Task: estimate the rev-vdW-DF2 result for the CH3C(O)C(CH)CH2 adsorbate on Ru(10-11) (remark: this method missed its lab check).
Answer: formation energy relative to CH4(g), H2O(g) and H2(g) 3.28 eV